DFT results

| formula | case | method | remark | transition level above valence band of amorphous In2O3 (0/-1) [eV] |
|---|---|---|---|---|
| magnesium on the indium site near the interface of a-HfO₂ on a-In₂O₃ | d_int = 3.0 Å (in a-In₂O₃, from interface #1) | TASK | one site in one model; a metastable level in HSE06; the glass itself may hold the carrier; the same calculation in HSE06 missed its lab check | 0.58 |